First-principles data

With HSE06+D3, we obtain for HgNO3 in P21 an energy of formation of -0.30 eV per atom.
With r2SCAN+rVV10, we obtain for CuKTe2Zn in I-4m2 an energy of formation of -0.62 eV per atom.
With r2SCAN+U, we obtain for Al3B4LaO12 in R32 an energy of formation of -3.15 eV per atom.
With r²SCAN, we obtain for BaSiTeO6 in P312 an energy of formation of -2.29 eV per atom.
Calculations on Ge2KN3 in Cmc21 with HSE06 yield an energy of formation of -0.15 eV per atom.
With r²SCAN, we obtain for Ti2PdC in P63/mmc an energy of formation of -0.76 eV per atom.
With r²SCAN, we obtain for Cd4ZnTe5 in R3m an energy of formation of -0.55 eV per atom.
With r2SCAN+U, we obtain for Ga2O7Ti2 in P-1 an energy of formation of -2.76 eV per atom.
With r²SCAN, we obtain for Hf5ScSi4 in P4/m an energy of formation of -0.81 eV per atom.
Calculations on cubic perovskite BaBiO3 with PBEsol yield an energy of formation of -1.87 eV per atom.
With r2SCAN+rVV10, we obtain for GeLi2Te4Tl2 in Fmm2 an energy of formation of -0.54 eV per atom.
With r2SCAN+U, we obtain for CaMnO4Sn in Imma an energy of formation of -2.34 eV per atom.